orthorhombic MgCd2Sc3Ta3 [Fmm2] / r2SCAN (remark: doubtful: it includes the strain energy of another functional's geometry) / energy relative to the composition-weighted average of MgScTa and CdScTa in their I4mm forms: -14.34 meV atom⁻¹